Simulation summary

compound	space group	method	result
Rb2SnO2	P-1	DFT-r2SCAN	electrons per atom (filled shells, Rb 4p) 5.9; band centre from the valence band top (filled shells, Rb 4p) -11.22 eV; electrons per atom (filled shells, Sn 5s) 1.3; band centre from the valence band top (filled shells, Sn 5s) -5.09 eV; electrons per atom (filled shells, Sn 5p) 1.5; band centre from the valence band top (filled shells, Sn 5p) -2.58 eV
C13H10ClNO3S	P-1	r2SCAN+rVV10	nearest neighbours (H–N) 1.02 Å; nearest neighbours (C–H) 1.08 Å; nearest neighbours (C–O) 1.21 Å; nearest neighbours (C–C) 1.39 Å; nearest neighbours (O–S) 1.43 Å; nearest neighbours (C–Cl) 1.73 Å
TiWMn2	Fm-3m	DFT-r2SCAN	nearest neighbours (Ti–Mn) 2.57 Å; nearest neighbours (W–Mn) 2.57 Å
Hf2Ni2InBi	I-42d	DFT-r2SCAN	shear modulus 74.8 GPa; Young's modulus 188 GPa; Poisson ratio 0.25; density 11.4 g/cm³; hydrostatic bulk modulus 127 GPa; universal anisotropy index 0.05
Cs3Y2BiSe6	C2/m	r2SCAN shifted to the HSE06 gap+SOC	refractive index at long wavelengths 2.49; electronic permittivity 6.20; refractive index at 589 nm 2.77; birefringence at long wavelengths 0.140; birefringence at 589 nm 0.230; onset of direct absorption at 1 per μm 2.70 eV
C20H24	R-3	DFT-HSE06	computed least direct gap 5.40 eV; computed band gap with spin-orbit coupling 5.38 eV
xenotime ytterbium phosphate	-	DFT-r2SCAN	field gradient Vzz (P) -0.86 ×10²¹ V/m²; field gradient's asymmetry (P) 0.11; field gradient Vzz (O) 9.07 ×10²¹ V/m²; field gradient's asymmetry (O) 0.18; quadrupole coupling size (O) 5.62 MHz; highest NQR line (O) 1.67 MHz
C2H5Cl3O	Pca21	r2SCAN+rVV10	mean electron effective mass 16.00 m_e
C3HF6KO4S2	C2/c	r2SCAN+rVV10	hole mass (along b) 22 m_e
AgRhO2	P63/mmc	DFT-r2SCAN	nearest neighbours (Rh–O) 2.04 Å; nearest neighbours (Ag–O) 2.10 Å
Li3PbMnO6	P1	r2SCAN shifted to the HSE06 gap	computed onset above band gap 0.13 eV; onset of direct absorption at 10 per μm 1.65 eV; direct absorption at 589 nm 10 per μm; efficiency of an ideal solar cell 0.5 μm thick by direct absorption 27.2 %
Fe2RuBr8	C2/m	r2SCAN+U+rVV10	net magnetic moment 0.00 μB/atom